Q: What does HSE06 give for Al-site Pt (Pt_Al) in wurtzite AlN (space group P6_3mc) (charge -1, spin 1, about Cs symmetry, nucleus: Al with 4 N at 1.85 to 1.90 Å, 3.1 Å from the atom with the most spin, mean of 2 alike)?
A: The quadrupole coupling eQVzz/h of ²⁷Al is -4.74 MHz, the field-gradient asymmetry η is 0.14, the net spin on the atom (in its Voronoi cell) is 0.013 electrons, the net s spin on the atom (in its PAW sphere) is -0.001 electrons, the net p spin on the atom (in its PAW sphere) is -0.001 electrons and the net d spin on the atom (in its PAW sphere) is 0.004 electrons.